Computed values

## Sn2ZrPtS4Se4, sheet
LAK results
electron affinity (EA): 5.3 eV

## tin(IV) sulfide, atomically thin sheet, uniaxial strain of +4% parallel to the shortest primitive vector
PBEsol results
electron affinity (EA): 5.5 eV

## ScSbTe3, sheet
PBE+rVV10L results
electron affinity (EA): 4.4 eV

## GeSb2SeTe3, atomically thin sheet
HSE06 results
remark: doubtful
electron affinity (EA): 4.7 eV

## ScBCO, sheet
PBE results
remark: doubtful
electron affinity (EA): 4.4 eV

## GeBi2Te4, sheet, +1.6% biaxial strain in its plane
r2SCAN results
remark: doubtful
electron affinity (EA): 5.1 eV

## Zr4S5Se3, sheet, +0.8% biaxial strain in its plane
RPBE results
electron affinity (EA): 5.1 eV

## ordered ZrSnTe0.5S1.5Se2, atomically thin sheet
rSCAN results
remark: doubtful
electron affinity (EA): 5.9 eV

## ZrSe2, sheet, on the lattice of SnSe2
PBE results
electron affinity (EA): 5.1 eV

## SnBiSbSe4, atomically thin sheet
HSE06@PBE results
remark: doubtful
electron affinity (EA): 4.9 eV

## ordered HfS0.5Se1.5, atomically thin sheet, strained +6% along both in-plane axes
PBEsol results
electron affinity (EA): 5.0 eV

## GeSc2Se4, atomically thin sheet, strained +0.75% along both in-plane axes
HSE06 results
remark: doubtful
electron affinity (EA): 4.7 eV

## germanium monoselenide, atomically thin sheet
PBEsol results
electron affinity (EA): 3.4 eV

## ordered BiInSe1.5Te0.5S, atomically thin sheet
PBE results
remark: doubtful
electron affinity (EA): 4.7 eV

## ordered In0.5AlGa0.5Se3, atomically thin sheet
optB88-vdW results
remark: doubtful
electron affinity (EA): 5.5 eV

## ordered W0.5Mo0.5S2, atomically thin sheet
PBEsol results
electron affinity (EA): 4.0 eV